First-principles data

Q: What does r2SCAN+rVV10 give for In4GeO8 (C2/m, No. 12) (remark: doubtful)?
A: The directional harmonic mean hole mass ⟨1/mh*⟩⁻¹ is 5.633 m_0.

Q: What does PBEsol give for YGaAl2N4 (yttrium gallium aluminum nitride) (P-42m, No. 111) (on the lattice of InGaAl2N4)?
A: The directional harmonic mean hole mass ⟨1/mh*⟩⁻¹ is 1.865 m_0.

Q: What does r2SCAN give for ScAl2B2N5 (Imm2, No. 44)?
A: The directional harmonic mean hole mass ⟨1/mh*⟩⁻¹ is 1.759 m_0.

Q: What does PBEsol give for ScAgO2 (P63/mmc) (+1% biaxial strain in the (0001) plane)?
A: The directional harmonic mean hole mass ⟨1/mh*⟩⁻¹ is 1.685 m_0, the strain-induced change in total energy is 1.714 meV atom⁻¹ and the mean in-plane stress σ∥ (positive = tensile) is 2.265 GPa.

Q: What does N12 give for ordered Cd0.25Zn0.75Se0.25Te0.75 (R3m, No. 160)?
A: The directional harmonic mean hole mass ⟨1/mh*⟩⁻¹ is 0.194 m_0, the Hill-averaged shear modulus GH is 21.88 GPa, the VRH Young's modulus is 56.96 GPa, the elastic constant C11 is 81.16 GPa, the elastic constant C12 is 32.23 GPa and the elastic constant C13 is 29.19 GPa.

Q: What does rVV10 give for HgGaI4 (mercury gallium iodide) (P-1, No. 2)?
A: The directional harmonic mean hole mass ⟨1/mh*⟩⁻¹ is 2.111 m_0, the Hill-averaged shear modulus GH is 6.67 GPa, the VRH Young's modulus is 17.30 GPa and the Poisson's ratio (Hill) is 0.297.

Task: estimate the r2SCAN result for Li2YLuSeS3 (Pm, No. 6).
Answer: directional harmonic mean hole mass ⟨1/mh*⟩⁻¹ 0.911 m_0

Q: What does TASK give for Pb3SSe2 (P-3m1, No. 164) (remark: doubtful)?
A: The directional harmonic mean hole mass ⟨1/mh*⟩⁻¹ is 0.173 m_0.

Task: estimate the PBEsol result for Ca2Zn2SeS3 (C2).
Answer: directional harmonic mean hole mass ⟨1/mh*⟩⁻¹ 0.609 m_0

Q: What does TASK give for RbZnP (rubidium zinc phosphide) (P4/nmm, No. 129) (remark: doubtful)?
A: The directional harmonic mean hole mass ⟨1/mh*⟩⁻¹ is 0.552 m_0.

Task: estimate the TASK result for BiAlSe3 (R3m).
Answer: directional harmonic mean hole mass ⟨1/mh*⟩⁻¹ 0.445 m_0

Q: What does HISS give for BiFeB2O6 (R-3, No. 148) (remark: not the ground state)?
A: The directional harmonic mean hole mass ⟨1/mh*⟩⁻¹ is 1.292 m_0, the Hill-averaged shear modulus GH is 73.24 GPa, the VRH Young's modulus is 192.5 GPa, the elastic constant C11 is 340.0 GPa, the elastic constant C12 is 137.5 GPa and the elastic constant C13 is 119.9 GPa.

Task: estimate the vdW-DF3-opt2 result for AgInC4N4 (P-43m, No. 215) (remark: doubtful).
Answer: directional harmonic mean hole mass ⟨1/mh*⟩⁻¹ 7.780 m_0

Task: estimate the PBEsol result for ordered SrSn2Te2.5S0.5 (C2/m, No. 12).
Answer: directional harmonic mean hole mass ⟨1/mh*⟩⁻¹ 0.096 m_0, Hill-averaged shear modulus GH 21.48 GPa, VRH Young's modulus 55.39 GPa, maximum phonon frequency at Γ (simulation cell) 221.8 cm^-1, Poisson's ratio (Hill) 0.289 and isotropic aggregate VP 3.538 km s⁻¹

Task: estimate the PBEsol result for SiC3N4 (Pm, No. 6).
Answer: directional harmonic mean hole mass ⟨1/mh*⟩⁻¹ 0.696 m_0, Hill-averaged shear modulus GH 197.4 GPa, VRH Young's modulus 473.0 GPa, maximum phonon frequency at Γ (simulation cell) 1223 cm^-1, enthalpy of mixing ΔH_mix from the Pnnm end members CN and SiN 227.2 meV atom⁻¹ and Poisson's ratio (Hill) 0.198

Q: What does optB86b-vdW give for AgCuCo2O4 (silver copper cobalt oxide) (P-6m2, No. 187)?
A: The directional harmonic mean hole mass ⟨1/mh*⟩⁻¹ is 4.002 m_0.

Q: What does r2SCAN+rVV10 give for CaInFeF6 (calcium indium iron fluoride) (P3m1, No. 156)?
A: The directional harmonic mean hole mass ⟨1/mh*⟩⁻¹ is 1.862 m_0 and the maximum atom-resolved spin moment is 4.104 μB.

Task: estimate the r2SCAN result for Sr2Hf3S8 (strontium hafnium sulfide) (C2/m, No. 12) (remark: doubtful).
Answer: directional harmonic mean hole mass ⟨1/mh*⟩⁻¹ 1.754 m_0

Task: estimate the r2SCAN result for Cu2MgSnSSe3 (Cm).
Answer: directional harmonic mean hole mass ⟨1/mh*⟩⁻¹ 0.258 m_0

Task: estimate the LAK result for HfSi3C4 (R3m, No. 160).
Answer: directional harmonic mean hole mass ⟨1/mh*⟩⁻¹ 0.637 m_0

Q: What does HISS give for ZnVO3 (zinc vanadium oxide) (Cmcm, No. 63)?
A: The directional harmonic mean hole mass ⟨1/mh*⟩⁻¹ is 3.449 m_0 and the maximum atom-resolved spin moment is 0.786 μB.

Q: What does r2SCAN give for CsAuMgTe2 (cesium gold magnesium telluride) (Cmme, No. 67) (remark: doubtful)?
A: The directional harmonic mean hole mass ⟨1/mh*⟩⁻¹ is 0.684 m_0.

Task: estimate the r2SCAN result for Y3Sc2InN6 (yttrium scandium indium nitride) (C2/m, No. 12).
Answer: directional harmonic mean hole mass ⟨1/mh*⟩⁻¹ 0.483 m_0

Task: estimate the LDA result for CsRb3S2 (P-4m2).
Answer: directional harmonic mean hole mass ⟨1/mh*⟩⁻¹ 1.858 m_0

Q: What does r2SCAN+SOC give for Mg2ZnCd3S2Se4 (P1, No. 1)?
A: The directional harmonic mean hole mass ⟨1/mh*⟩⁻¹ is 0.486 m_0.

Task: estimate the PBEsol result for Bi3Sb3WO12 (R3).
Answer: directional harmonic mean hole mass ⟨1/mh*⟩⁻¹ 1.109 m_0, Hill-averaged shear modulus GH 24.08 GPa, VRH Young's modulus 63.09 GPa, maximum phonon frequency at Γ (simulation cell) 811.9 cm^-1, enthalpy of mixing ΔH_mix from the R-3 end members Bi6WO12 and Sb6WO12 7.230 meV atom⁻¹ and Poisson's ratio (Hill) 0.310

Q: What does MS2 give for Ag2TiF6 (P-31m)?
A: The directional harmonic mean hole mass ⟨1/mh*⟩⁻¹ is 5.451 m_0.

Q: What does r2SCAN give for ordered In0.25Ga0.25Al0.5Sb (P-4m2, No. 115)?
A: The directional harmonic mean hole mass ⟨1/mh*⟩⁻¹ is 0.128 m_0.

Q: What does PBEsol+U give for ordered Mg0.4Cd0.4Zn0.2Te (R3m, No. 160)?
A: The directional harmonic mean hole mass ⟨1/mh*⟩⁻¹ is 0.242 m_0.

Task: estimate the LDA (VWN) result for CaPbTeBr2 (P2/m).
Answer: directional harmonic mean hole mass ⟨1/mh*⟩⁻¹ 0.749 m_0

Task: estimate the HSE06 result for PbSbO2F (P2_1/m, No. 11) (remark: doubtful).
Answer: directional harmonic mean hole mass ⟨1/mh*⟩⁻¹ 1.175 m_0

Task: estimate the r2SCAN result for LaCoPoO6 (P312) (remark: doubtful).
Answer: directional harmonic mean hole mass ⟨1/mh*⟩⁻¹ 3.216 m_0